Simulation summary

C49 hafnium disilicide was studied in HSEsol, where its electronic DOS in a window of about ±0.2 eV centered on the Fermi energy equals 0.226 states/eV per atom.
Within BEEF-vdW, H$_2$CdO$_2$ [Cm] ((001) plane strained biaxially by +1%) is found to have a computed min. direct gap of 1.989 eV.
Within HSE03, Ba$_2$SrAl$_2$As$_4$ [C2/m] (with the lattice vectors of Ba$_2$CaAl$_2$As$_4$) is found to have a computed min. direct gap of 0.652 eV.
C11b Cr2Al [I4/mmm] (+0.8% biaxial strain in the (110) plane) was studied in r2SCAN meta-GGA, where its electronic DOS in a window of about ±0.2 eV centered on the Fermi energy equals 0.785 states/eV per atom, its Fermi-surface average of v$_F$ equals 3.002 10⁵ m/s, its total energy per atom referenced to zero strain equals 1.925 meV per atom and its half-trace of the in-plane stress tensor (compression negative) equals 3.071 GPa.
Within HSE06 hybrid DFT, Sr$_3$PtO$_4$ [I4/mmm] (remark: doubtful: two programs disagree under PBEsol) is found to have a density of 6.868 g/cc.
Within DFT (PBEsol), A15 Ta$_3$Au ((001) plane strained biaxially by +1%) (remark: without LO-TO splitting) is found to have an ω$_{max}$(Γ) of 210 cm^-1.
MgZrNi$_4$ [F$\bar{4}$3m] was studied in EAM (force field), where its average volume per atom equals 13.9 Å³/atom.
ZrGaTl$_2$ [I4/mmm] was studied in r2SCAN meta-GGA, where its unit-cell edge length a equals 4.176 Å, its unit-cell edge length c equals 10.04 Å, its density equals 10.80 g/cc and its mean nearest-neighbour (NN) spacing equals 2.953 Å.
Within HISS, cubic barium stannate is found to have a computed electronic band gap of 3.96 eV. In experiments on it, the band gap is 3.0 eV (perovskite, approximate).
Within rSCAN, SrCO3 [Imm2] is found to have an electron effective mass of 0.60 m0.
TiNb2C2 [Immm] was studied in DFT (PBEsol) (remark: without LO-TO splitting), where its ω$_{max}$(Γ) equals 655 cm^-1.
Within DFT (PBEsol), ferroelectric lithium tantalate [R3c] (at 10 GPa) is found to have a lowest ω$_{opt}$(Γ) (< 0 if imaginary) of 148.9 cm^-1, an average lattice thermal conductivity at 300 K of 9.413 W/m-K, a lattice thermal conductivity perpendicular to the c axis at 300 K of 8.388 W/m-K, a c-axis phonon thermal conductivity κ$_{ph}$ at T = 300 K of 11.46 W/m-K and an average lattice thermal conductivity of the isotopically pure crystal at 300 K of 9.435 W/m-K. As measured, LiTaO3 (R3c) at ambient pressure has a thermal conductivity of 4.4 W/(m K) (298 K) and a thermal conductivity of 4.2 W/(m K) (single crystal).